- MoO2Br2 adsorbed on Si-terminated Mo3Si(110) precovered with 14.8 H per nm², 1.35 nm² cell: RPBE//rev-vdW-DF2 (remark: the same calculation in rev-vdW-DF2 missed its lab check on clean surfaces; the layer rearranges into a higher form than its reference, and a lower one may exist) adsorption energy, with more negative values meaning stronger binding -0.97 eV
- H2/Al3Ti(110) (Al-terminated, Al precoverage 17.1 nm⁻²), 1.4 nm² of surface per periodic cell: r²SCAN+rVV10//rev-vdW-DF2 (remark: the same calculation in rev-vdW-DF2 missed its lab check on clean surfaces) adsorption energy, with more negative values meaning stronger binding -0.03 eV, ΔΔE_ads vs. clean surface (positive = weaker binding) 0.01 eV
- SiH3 adsorbate on a bare m-ZrO2(-111) slab, undissociated, 0.75 molecules/nm²: RPBE-D3//r²SCAN+rVV10 (remark: not checked against measurements) E_ad (negative values indicate attraction to the surface) -1.44 eV
- CH3 adsorbed on Si-terminated tetragonal MoSi2(112) precovered with 3.6 (Cp) per nm², 1.65 nm² of surface per periodic cell: RPBE//rev-vdW-DF2 (remark: the same calculation in rev-vdW-DF2 missed its lab check on clean surfaces; the search may have missed a lower arrangement of the layer) adsorption energy, with more negative values meaning stronger binding -1.66 eV